Compound & Theory & Remark & Through-sheet diffusion barrier from where the atom lands [eV] \\
\hline
one Au atom on free-standing monolayer 1T-ZrS2 with two S vacancies, one in each face and as close as they can be & rev-vdW-DF2 on r²SCAN+rVV10 geometries & not checked against measurements; the empty opening is metastable; leaving the opening costs more & 1.24 \\